Q: What does DFT-r2SCAN give for TiTl on amorphous Al2O3 (remark: a learned potential made the glass)?
A: The work function of the parted electrode is 3.67 eV and the unrelaxed work of separation is 0.909 J/m².

Task: estimate the DFT-r2SCAN result for a film of V3Pd on a-HfO2 (remark: a learned potential made the glass).
Answer: work function of the parted electrode 3.92 eV and unrelaxed work of separation 2.75 J/m²

Q: What does DFT-r2SCAN give for a film of Au3Ba on a-ZrO2 (remark: a learned potential made the glass)?
A: The work function of the parted electrode is 2.31 eV and the unrelaxed work of separation is 1.53 J/m².

Q: What does DFT-r2SCAN give for a film of MoZr on a-ZrO2 (remark: a learned potential made the glass)?
A: The work function of the parted electrode is 3.55 eV and the unrelaxed work of separation is 3.72 J/m².

Q: What does DFT-r2SCAN give for a film of Zr3La on a-Al2O3 (remark: a learned potential made the glass)?
A: The work function of the parted electrode is 2.66 eV and the unrelaxed work of separation is 3.07 J/m².

Task: estimate the DFT-r2SCAN result for MgSc on amorphous Al2O3 (remark: a learned potential made the glass).
Answer: work function of the parted electrode 3.22 eV and unrelaxed work of separation 2.50 J/m²

Task: estimate the DFT-r2SCAN result for a film of W3Co on a-HfSiO4 (remark: a learned potential made the glass).
Answer: work function of the parted electrode 4.24 eV and unrelaxed work of separation 1.75 J/m²

Q: What does DFT-r2SCAN give for a film of PtSi3 on a-HfSiO4 (remark: a learned potential made the glass)?
A: The work function of the parted electrode is 4.66 eV and the unrelaxed work of separation is 1.20 J/m².

Q: What does DFT-r2SCAN give for a film of La3Al on a-Al2O3 (remark: a learned potential made the glass)?
A: The work function of the parted electrode is 2.69 eV.

Task: estimate the DFT-r2SCAN result for a film of AlIr on a-Al2O3 (remark: a learned potential made the glass).
Answer: work function of the parted electrode 4.27 eV and unrelaxed work of separation 2.02 J/m²

Task: estimate the DFT-r2SCAN result for Pb on amorphous HfSiO4 (remark: a learned potential made the glass).
Answer: work function of the parted electrode 3.86 eV and unrelaxed work of separation 0.161 J/m²

Task: estimate the DFT-r2SCAN result for HfSc on amorphous ZrO2 (remark: a learned potential made the glass).
Answer: work function of the parted electrode 3.21 eV and unrelaxed work of separation 4.48 J/m²

Task: estimate the DFT-r2SCAN result for a film of AgNb on a-HfO2 (remark: a learned potential made the glass).
Answer: work function of the parted electrode 3.92 eV and unrelaxed work of separation 0.858 J/m²

Task: estimate the DFT-r2SCAN result for Ti3In on amorphous Al2O3 (remark: a learned potential made the glass).
Answer: work function of the parted electrode 3.73 eV and unrelaxed work of separation 1.93 J/m²

Task: estimate the DFT-r2SCAN result for a film of AlW on a-ZrO2 (remark: a learned potential made the glass).
Answer: work function of the parted electrode 4.17 eV and unrelaxed work of separation 2.29 J/m²

Q: What does DFT-r2SCAN give for a film of NiRe on a-Al2O3 (remark: a learned potential made the glass)?
A: The work function of the parted electrode is 4.45 eV and the unrelaxed work of separation is 1.74 J/m².